Computed values

Calculations on an additional N atom in a-Ta<sub>50</sub>N<sub>32</sub>O<sub>18</sub> (in one cell, at the highest saddle of the easiest endless path, with nearby atoms Ta 1.98, Ta 2.03, Ta 2.08, Ta 2.13 Å away) with r2SCAN meta-GGA (remark: a learned potential made the glass; no mode is imaginary here, as the unstable one also moves the host) yield a vibrational frequency ν<sub>min</sub> of N (lowest of 3 modes, fixed host) of 113 cm⁻¹, a median of the three nitrogen vibration frequencies in the frozen-host approximation of 607 cm⁻¹ and a N vibrational frequency (frozen host, highest of three modes) of 763 cm⁻¹.

Calculations on N absorbed interstitially just under the Al-terminated NiAl(100) surface (energetically most favourable site up to 2.15 Å into the slab, at 1.5 N atoms per square nanometre) with rev-vdW-DF2 yield a vibrational wavenumber of N in the frozen host (lowest of its three modes) of 494 cm⁻¹, a frequency ν of the second stiffest of the three localized N modes with the host held fixed of 523 cm⁻¹ and a N vibrational frequency (highest of three modes, frozen lattice) of 531 cm⁻¹.

Calculations on interstitial nitrogen just below the titanium (0001) surface (energetically most favourable site up to 2.15 Å into the slab, at 1.9 N atoms per square nanometre) with rev-vdW-DF2 (remark: magnetic, but relaxed without spin) yield a vibrational wavenumber of N in the frozen host (lowest of its three modes) of 563 cm⁻¹, a frequency ν of the second stiffest of the three localized N modes with the host held fixed of 565 cm⁻¹ and a N vibrational frequency (highest of three modes, frozen lattice) of 570 cm⁻¹.

With rev-vdW-DF2, we obtain for the transition state for N diffusion into Rh(100) (the weakest-bound atom of a 5.2 N atoms/nm² adlayer (3 per cell), others kept on the surface, between its most stable site within 2.15 Å below the surface and that 2.15–4.3 Å deep) a lower transverse-mode frequency of nitrogen in the rigid-lattice approximation of 578 cm⁻¹ and a N vibrational frequency (higher of two transverse modes, frozen lattice) of 755 cm⁻¹.